{"formula": "missing O atom with H added, near the boundary of amorphous Al2O3 on amorphous In3GaZn2O8", "case": "0.4 Å into the amorphous Al2O3 from interface 1", "xc": "r²SCAN", "remark": "one site in one model; a lower structure may be missing; the passivant doesn't stay bonded at the defect; includes a wider rearrangement of the stack; its depth differs with its charge; not checked against measurements", "binding energy (positive if bound) relative to interstitial H 5.8 Å into the amorphous Al2O3 (Fermi level at the VBM of amorphous In3GaZn2O8) [eV]": 0.19, "binding energy (positive if bound) relative to interstitial H 5.8 Å into the amorphous Al2O3 (Fermi level at mid-gap of amorphous In3GaZn2O8) [eV]": 0.19, "binding energy (positive if bound) relative to interstitial H 5.8 Å into the amorphous Al2O3 (Fermi level at the CBM of amorphous In3GaZn2O8) [eV]": 0.19}